- InGaZnO4 (amorphous, low density, 4.75 g/cm³), O atom (neighbours Zn at 1.83 Å (which has 3 O), Ga at 1.88 Å (4 O), In at 2.08 Å (4 O); 3.21 Å from the defect) at an O vacancy (charge +2; the missing O was bonded to 2 In and 1 Zn; nearest metals Zn at 2.4 Å, Zn at 2.8 Å, In at 2.9 Å, Ga at 3.9 Å and Zn at 4.0 Å), broadening = 1 eV, energy calibrated to expt. ZnO peak: r2SCAN with a full core hole (remark: not checked against measurements; a learned potential made the glass; includes a lasting rearrangement of the glass) O K-edge XANES peak height (absolute cross section, peak 1 of 4) 0.83 Mb, O K-edge XAS peak cross-section (peak 2 of 4) 0.90 Mb, oxygen K-edge X-ray absorption cross section at peak 3 of 4 0.52 Mb, photoabsorption cross-section σ at O K-edge peak 4 of 4 0.45 Mb